First-principles data

| crystal | system | theory | remark | result |
|---|---|---|---|---|
| Ge(110) with a full top-site H termination (one H per top Ge atom) after adsorbing 1.5 HCl per nm² | 1.36 nm² surface cell | r²SCAN+rVV10 | a rebuilt layer, which a real surface needn't reach; from a provisional projection | mean Ge–Ge back-bond ICOHP before modification (intact bonds, lifted surface Ge bonded to 1 added H) -5.32 eV; average ICOHP of the intact back bonds to Ge after modification, for a lifted surface Ge atom bonded to 1 added H -5.33 eV |
| amorphous In-Ga-O with In:Ga = 1:5 | Ga atom (bonded to 5 O; 3.26 Å from the defect) at interstitial H (charge -1; as H on metal; nearest metals Ga at 1.6 Å, In at 2.1 Å, Ga at 3.0 Å, Ga at 3.0 Å and Ga at 3.3 Å) | LAK on r²SCAN geometries | such values missed their lab check; a learned potential made the glass; usually not the lowest form at this charge | gallium-71 quadrupolar coupling C_Q -10.4 MHz |
| SiH2I2 adsorbate on a tetragonal WSi2(112) slab with Si termination and a pre-existing Br adlayer of 6.4 atoms nm⁻² | surface cell area 1.24 nm² | RPBE//rev-vdW-DF2 | the same calculation in rev-vdW-DF2 missed its lab check on clean surfaces; the surface itself rearranges; the layer has a lower arrangement that the search missed | binding energy to the surface (negative if bound) 0.27 eV; ΔΔE_ads vs. clean surface (positive = weaker binding) 0.09 eV |
| hafnon (HfSiO4) | nickel substituting for hafnium | r²SCAN | - | closest nickel–oxygen distance, charge state -3 2.14 Å; nickel displacement from the lattice site in the -3 charge state 0.02 Å |